Calculated properties

Task: estimate the HISS result for vacant O site in amorphous InGaZnO4 (remark: a learned potential made the glass; not checked against measurements).
Answer: standard deviation over sites of the lowest single-hop barrier (charge +2, the vacancy moves) 0.33 eV